When Cl-for-Sc substitution at the CSL interface of Al3Sc(111) and WC-type TaN(0001) (Ta-terminated) (minimum-energy site, areal solute density 1/0.87 nm⁻², commensurate 1:4 surface cells, θ = 0°, ε(TaN) = -1.6%, -1.6%) is calculated with DFT (r2SCAN) (remark: an idealized interface, with no sites tried inside the TaN), the d_min(Cl-Ta) at the Cl solute is 2.42 angstrom, the d_min(Cl-Al) at the Cl solute is 3.00 angstrom, the d_min(Cl-N) at the Cl solute is 3.18 angstrom and the Voronoi atomic volume of segregated Cl is 17.1 Å3. When Cl substituting for Mo at the coincidence interface of tetragonal MoSi2(110) with bcc Ta(110) (most stable site, one solute atom per 1.06 nm², matched at 3:7 surface cells, rotated by 24.7°, Ta strained by 1.4% and -3.1%) is calculated with DFT (r2SCAN) (remark: an idealized interface, with no sites tried inside the Ta; a lower, rearranged form isn't counted), the d_min(Cl-Ta) at the Cl solute is 2.30 angstrom, the d_min(Cl-Si) at the Cl solute is 2.70 angstrom, the atoms-in-molecules (AIM) charge of the Cl solute atom is -0.86 e and the Voronoi atomic volume of segregated Cl is 15.1 Å3. We ran DFT (r2SCAN) on Cl substituting for Si at the tetragonal WSi2(110)/Ta-terminated WC-type TaN(0001) coincidence interface (minimum-energy site, areal solute density 1/0.71 nm⁻², commensurate 4:9 surface cells, θ = 0.2°, ε(TaN) = 3.1%, 2.3%) (remark: an idealized interface, with no sites tried inside the TaN) and found that its d_min(Cl-Ta) at the Cl solute is 2.33 angstrom, its d_min(Cl-W) at the Cl solute is 2.43 angstrom, its d_min(Cl-Si) at the Cl solute is 2.63 angstrom, its d_min(Cl-N) at the Cl solute is 2.94 angstrom, its atoms-in-molecules (AIM) charge of the Cl solute atom is -0.88 e and its Voronoi atomic volume of segregated Cl is 14.9 Å3. When Cl segregant at the Ta-terminated Mo(110)/WC-type TaN(0001) coincidence interface (minimum-energy site, areal solute density 1/1.05 nm⁻², commensurate 15:14 surface cells, θ = 0.4°, ε(TaN) = 1.4%, -0.7%) is calculated with DFT (r2SCAN) (remark: an idealized interface, with no sites tried inside the TaN), the d_min(Cl-Ta) at the Cl solute is 2.50 angstrom, the d_min(Cl-Mo) at the Cl solute is 2.54 angstrom, the d_min(Cl-N) at the Cl solute is 3.32 angstrom, the atoms-in-molecules (AIM) charge of the Cl solute atom is -0.89 e and the Voronoi atomic volume of segregated Cl is 16.5 Å3.